| Compound | Symmetry | System | Method | Remark | Result |
|---|---|---|---|---|---|
| MgO | - | (Ga_Mg + H_i) complex, charge state +1, S = 1/2, approximately C_4v symmetry | PBEsol on HSE06 geometries | this charge is never the stable one | net spin on all the Ga atoms 0.19 electrons; net spin on all the H atoms 0.23 electrons; net spin on all the Mg atoms 0.06 electrons; net spin on all the O atoms 0.52 electrons |
| wurtzite GaN | P63mc | Mn on Ga's site next to a vacancy of N, charge 0, spin 5/2, about Cs symmetry | HSE06 | - | net spin on all the Ga atoms 0.14 electrons; net spin on all the Mn atoms 4.58 electrons; net spin on all the N atoms 0.28 electrons |
| GaP | - | (O_P + H_i) complex, Q = +1, S = 1/2, point group ~Cs | PBEsol on HSE06 geometries | this charge is never the stable one | net spin on all the Ga atoms 0.44 electrons; net spin on all the H atoms 0.22 electrons; net spin on all the O atoms 0.06 electrons; net spin on all the P atoms 0.28 electrons |
| beta-Ga2O3 | No. 12 | (Zn_Ga + Li_i) complex, defect charge +1, S = 1/2, Ga position (4 × O, d_avg = 1.84 Å), ~C1 point symmetry | HSE06 | - | net spin on all the Ga atoms -0.02 electrons; net spin on all the Li atoms 0.00 electrons; net spin on all the O atoms 1.02 electrons; net spin on all the Zn atoms 0.00 electrons |